HSE06 ΔSCF run on amorphous Al2O3 on β-Ga2O3(-201), O atom (bonded to 4 Al at 1.78 to 2.10 Å; 3.2 Å into the amorphous Al2O3 from the interface) in a stack (remark: atoms' shifts narrowly missed their lab check; one small model of the interface; the glass has partly ordered; includes this model's interface dipole) finished: core-level O 1s binding-energy shift (relative to the mean line inside the β-Ga2O3) = 0.26 eV
r²SCAN ΔSCF run on monoclinic gallium sesquioxide, W_Ga defect, charge +3, on the Ga site with 6 O at 1.94 to 2.07 Å, atom: O with 1 W at 1.94 Å and 3 Ga at 1.95 to 2.26 Å, 1.9 Å from the defect (remark: such values missed their lab check) finished: core-level O 1s binding-energy shift (relative to the same site in the perfect crystal) = 1.57 eV, core-level O 1s binding-energy shift (relative to the mean over O's sites in the perfect crystal) = 1.67 eV, initial-state part of the O 1s shift (relative to the same site in the perfect crystal) = 1.83 eV, final-state (screening) part of the O 1s shift (relative to the same site in the perfect crystal) = -0.26 eV
LAK ΔSCF on r²SCAN geometries run on a-InGaZnO₄, O atom (neighbours Ga at 1.81 Å (which has 4 O), Zn at 1.93 Å (5 O), Zn at 2.01 Å (3 O); 2.6 Å from the defect) at interstitial H (charge -1; as H on metal; nearest metals Zn at 1.6 Å, Zn at 1.8 Å, Ga at 2.6 Å, Zn at 2.7 Å and In at 3.2 Å) (remark: not checked against measurements; a learned potential made the glass; usually not the lowest form at this charge; without the cell's charged background, about 0.2 eV higher per unit of positive charge) finished: core-level O 1s binding-energy shift (relative to its element's mean in the defect-free film) = -0.78 eV
HSE06 ΔSCF on r²SCAN geometries run on non-crystalline In–Ga–Zn oxide with [In]:[Ga]:[Zn] = 2:2:1, O atom (neighbours Ga at 1.87 Å (which has 4 O), Ga at 1.95 Å (5 O), In at 2.16 Å (5 O), Zn at 2.24 Å (6 O)), quenched, defect-free, sample ID 3 (remark: not checked against measurements; a learned potential made the glass) finished: core-level O 1s binding-energy shift (relative to its element's mean in the defect-free film) = 0.62 eV